Computed values

According to RPBE//rev-vdW-DF2, SiHF₃* → SiHF₂* + F* on Mo(110) (remark: not checked against measurements) has a reaction energy with each species adsorbed separately of -0.90 eV. At the r2SCAN+rVV10//rev-vdW-DF2 level, bond cleavage in Ta(NH₂)Br* yielding Ta(NH₂)* + Br* on ε-TaN(10-11) terminated by N atoms (remark: this method puts whole depositions too far uphill) shows a reaction energy with each species adsorbed separately of 0.16 eV. According to RPBE//rev-vdW-DF2, the surface reaction cyclo[C(CH₂CH₃)(SiI₃)CHCHCHCH](ads) → EtCp(ads) + SiI₃(ads) on Si-terminated IrSi(011) (b < a < c setting) (remark: not checked against measurements) has a reaction energy with each species adsorbed separately of -1.22 eV. At the RPBE//rev-vdW-DF2 level, the surface dissociation step C₂H₄* + * → CH₂CH* + H* on N/Ti-terminated TiN(100) (remark: not checked against measurements) shows a reaction energy with each species adsorbed separately of 0.87 eV.